3C-SiC (space group F-43m), interstitial Cl, with the pure elements as reservoirs
functional: HSE
remark: a lower state may be missing; not checked against measurements
formation energy with Fermi level in mid gap: 8.19 eV
most stable charge with Fermi level in mid gap: 1 e
formation energy with Fermi level at valence band top (charge +1): 7.08 eV
formation energy with Fermi level at valence band top (charge 0): 9.22 eV

the gas-phase ion-pair formation e⁻ + SiBr → Si⁺ + Br⁻ + e⁻
functional: CCSD(T)//ωB97X-D3(BJ)
remark: not checked against measurements
thermochemical threshold energy at 0 K: 8.52 eV

B-Ta₂O₅ (space group No. 15), Hᵢ defect, atoms exchanged with reservoirs of the pure elements
functional: rev-vdW-DF2 with HSE06 band edges
remark: a lower state may be missing; not checked against measurements
formation energy with Fermi level in mid gap: -0.81 eV
most stable charge with Fermi level in mid gap: 1 e

Ir(PF₃)₂* → Ir(PF₃)* + PF₃* on Si-terminated IrSi(011) (b < a < c)
functional: rev-vdW-DF2
remark: this method puts whole depositions too far uphill
reaction energy (each species adsorbed separately): 0.53 eV

Pt₅TlSi (space group No. 123), r2SCAN-relaxed structure
functional: HSE06 + Boltzmann transport with a constant relaxation time
remark: the same calculation in r2SCAN missed its lab check on Hall coefficients for a constant mean free path
ordinary weak-field Hall coefficient at 295 K (negative if electron-like) (field along a): 3.48 ×10⁻¹⁰ m³/C
ordinary weak-field Hall coefficient at 295 K (negative if electron-like) (field along c): 2.08 ×10⁻¹⁰ m³/C
ordinary weak-field Hall coefficient at 295 K (negative if electron-like) (averaged over directions): 3.02 ×10⁻¹⁰ m³/C

gas-phase dissociative electron attachment e⁻ + Ir(C5Me5)(cod) → Ir(C5Me5)⁻ + cod, cod: 1,5-cyclooctadiene
functional: r2SCAN-D4//ωB97X-D3(BJ)
remark: not checked against measurements
thermochemical threshold energy at 0 K: 4.21 eV

cluster of 3 Ti atoms on the bare MgO(100) surface, most favorable adsorption geometry found, cluster unreacted with the surface
functional: GGA-PBEsol
remark: the same calculation in r2SCAN+rVV10 missed its lab check
binding energy per atom against isolated adatoms (positive if bound): 1.38 eV
energy to detach one atom as an isolated adatom: 2.05 eV
energy per atom relative to the bulk metal: 2.52 eV
binding energy per atom against free atoms (positive if bound): 3.30 eV

gaseous BH2(OH), name: hydroxyborane
functional: binary-encounter-Bethe (BEB) theory on Hartree-Fock orbitals with an ωB97M-V threshold
remark: not checked against measurements
total electron-impact ionization cross section at 100 eV: 4.15 Å²
total electron-impact ionization cross section at 200 eV: 3.42 Å²
total electron-impact ionization cross section at 500 eV: 2.06 Å²
total electron-impact ionization cross section at 1000 eV: 1.27 Å²

CH₃CHOH* → CH₃CHO* + H* on Co(0001)
functional: harmonic transition-state theory on r2SCAN+rVV10//rev-vdW-DF2
remark: the same calculation in rev-vdW-DF2 missed its lab check on barriers
log10 of the forward rate constant in s⁻¹ (200 °C): 8.0
log10 of the forward rate constant in s⁻¹ (300 °C): 9.0
log10 of the forward rate constant in s⁻¹ (400 °C): 9.7
log10 of the backward rate constant in s⁻¹ (300 °C, per site at unit coverages): 1.2

the gas-phase dissociative ionization e⁻ + HfCl(NMe2)2 → HfCl(NMe2) + NMe2⁺ + 2 e⁻
functional: PBE0-D3(BJ)//ωB97X-D3(BJ)
remark: not checked against measurements; the spin-orbit correction may lower a closed shell slightly too much; a ground state's spin is unsure; the ion is taken intact, though it has a lower isomer
thermochemical threshold energy at 0 K: 12.64 eV

α-cristobalite SiO₂(101) slab bearing 4.9 single silanols (≡Si-OH) per square nanometer of surface, band of the Si-O stretch of OH bonded to Si (mixed with the motion of the slab's own bonds; one mode per cell) at the reacting site after the step O-HfCl3* + N2H4 → O-HfCl2(NHNH2)* + HCl (earlier: HfCl4 binds at O-H and loses Cl as HCl), in-plane cell area of 1.6 nm²
functional: GGA-PBEsol
remark: such values missed their lab check in r2SCAN+rVV10; the product may have lower forms
harmonic wavenumber: 944 cm-1

cyclo[CH(O)CH2CH2CHCHCH2CH2CH] adsorbed on Ir(111)
functional: rev-vdW-DF2
remark: this method missed its lab check; some starts fell apart, so it may be short-lived
formation energy (against H2O(g), CH4(g) and H2(g)): 6.78 eV

gas-phase reaction PH2(NHtBu) → PH2(NH2) + Me2C=CH2
functional: r2SCAN-D4//PBE0-D3(BJ)
remark: not checked against measurements
reaction enthalpy at 298 K: 70.9 kJ/mol

Mg+Ta co-substituted AlN in the zinc blende structure (cation site fractions: Mg 25%, Ta 12.5%), stress-free, Al₃₀Mg₁₂Ta₆N₄₈ SQS supercell, one configuration
functional: r2SCAN+rVV10
volume per cation site: 22.85 Å³

gaseous C2H5I, name: iodoethane
functional: binary-encounter-Bethe (BEB) theory on Hartree-Fock orbitals with an ωB97M-V threshold
remark: not checked against measurements
total electron-impact ionization cross section at 10 eV: 0.389 Å²
total electron-impact ionization cross section at 12 eV: 1.37 Å²
total electron-impact ionization cross section at 15 eV: 2.95 Å²
total electron-impact ionization cross section at 20 eV: 5.50 Å²
total electron-impact ionization cross section at 30 eV: 8.75 Å²
total electron-impact ionization cross section at 50 eV: 11.0 Å²

one added water molecule (whole or as two hydroxyls) in amorphous In-Ga oxide (In:Ga = 1:5), at a site beside a void where it rests at charge 0 as two hydroxyls, with O bonded to Ga at 1.96 Å, Ga at 2.25 Å, In at 2.31 Å, and O bonded to Ga at 1.91 Å, Ga at 1.96 Å
functional: r²SCAN
remark: a learned potential made the glass; not checked against measurements, and a related check on crystals missed; one site in one model
energy as two hydroxyls less that as the whole molecule: -0.38 eV